Calculations on Ca3Mg2Cu2Sb4 in P-3m1 (gap: own, wavelength: 589, thickness: 500) with r2SCAN with spin-orbit coupling, by independent particles and with the shift to r2SCAN's gap, at long wavelengths yield an index of refraction n(λ → ∞) at the independent-particle level with spin-orbit effects of 3.45 and a long-wavelength birefringence in the independent-particle approximation with spin-orbit coupling of 0.172.
With r2SCAN with spin-orbit coupling, by independent particles and with the shift to HSE06's gap, at long wavelengths, we obtain for sillenite-type Bi12TiO20 (gap: HSE06, wavelength: 589, thickness: 500) an index of refraction n(λ → ∞) at the independent-particle level with spin-orbit effects of 2.38 and a long-wavelength birefringence in the independent-particle approximation with spin-orbit coupling of 0.000.
With r2SCAN with spin-orbit coupling, by independent particles and with the shift to HSE06's gap, at long wavelengths, we obtain for GaGeSe in P-3m1 (gap: HSE06, wavelength: 589, thickness: 500) an index of refraction n(λ → ∞) at the independent-particle level with spin-orbit effects of 2.99 and a long-wavelength birefringence in the independent-particle approximation with spin-orbit coupling of 0.031.
With r2SCAN with spin-orbit coupling, by independent particles and with the shift to HSE06's gap, at long wavelengths, we obtain for Cs8Cd9Te15 in Cm (gap: HSE06, wavelength: 589, thickness: 500) an index of refraction n(λ → ∞) at the independent-particle level with spin-orbit effects of 2.45 and a long-wavelength birefringence in the independent-particle approximation with spin-orbit coupling of 0.220.
With r2SCAN with spin-orbit coupling, by independent particles and with the shift to HSE06's gap, at long wavelengths, we obtain for Tc3GaAl2Si3 in Pmmn (gap: HSE06, wavelength: 1550, thickness: 500) an index of refraction n(λ → ∞) at the independent-particle level with spin-orbit effects of 3.99 and a long-wavelength birefringence in the independent-particle approximation with spin-orbit coupling of 0.282.